Simulation summary

* α-GaN, cadmium-on-gallium substitution next to a manganese-on-gallium substitution, charge +1, spin 1, about Cs symmetry, nucleus: Ga with 4 N at 1.92 to 2.01 Å, 3.22 Å from the atom with the most spin, mean of 2 alike: PBEsol on HSE06 geometries ⁶⁹Ga quadrupole coupling constant 27.6 MHz, site spin magnetisation (Voronoi-cell integration) 0.012 electrons